Calculations on U₂ScB₆C₃ [#191] with r2SCAN yield a magnetic moment of 0.00 μB per atom. Calculations on CdZnOF₂ [#9] with rev-vdW-DF2 yield a magnetic moment of 0.00 μB per atom. With r2SCAN, we obtain for AgHg2AlS4 [I-42m] a magnetic moment of 0.00 μB per atom. Calculations on BaSn₂Te₂S [#6] with r2SCAN yield a magnetic moment of 0.00 μB per atom. Calculations on K₅BiMoO₄ [#111] with r2SCAN yield a magnetic moment of 0.00 μB per atom. Calculations on half-Heusler LiMgSb with HSE06 yield a magnetic moment of 0.00 μB per atom. With r2SCAN+rVV10, we obtain for Sc₂AlB₂ [#194] a magnetic moment of 0.00 μB per atom. Calculations on Na₂SnSe₃ [#41] with r2SCAN yield a magnetic moment of 0.00 μB per atom.